DFT results

Compound, Space group, Case, Method, Enthalpy of formation [eV atom⁻¹]
HfZrSe4, "P21/c, no. 14", -, PET-OMAD-S (machine-learned potential), -1.20
HfZrMn4, "P63mc, no. 186", magnetic ordering: ferromagnetic, GGA-PBEsol, -0.27
PbTaCSn, "P3m1, no. 156", -, GGA-PBEsol, 0.74
HfSiC2, "R3m, no. 160", -, GGA-PBE, -0.02